Simulation summary

r2SCAN+rVV10 predicts that a lone Co adatom on biaxially stretched single-layer WSe₂ (1.5% tensile strain) has a closest Se separation at the diffusion saddle point (lowest-barrier hop) of 2.16 angstrom, a height h at the TS of the most favorable hop, above the top atom of the clean surface of 1.02 angstrom, a Bader charge at the transition state for the most favourable hop of 0.41 e and an absolute Hirshfeld spin moment of the adatom at the saddle point of the easiest hop of 1.38 Bohr magnetons. r2SCAN+rVV10 gives a single Ru adatom on monolayer 1T-HfSe2 a closest Se separation at the diffusion saddle point (lowest-barrier hop) of 2.38 angstrom, a height h at the TS of the most favorable hop, above the top atom of the clean surface of 0.10 angstrom, a Bader charge at the transition state for the most favourable hop of -0.16 e and an absolute Hirshfeld spin moment of the adatom at the saddle point of the easiest hop of 0.00 Bohr magnetons.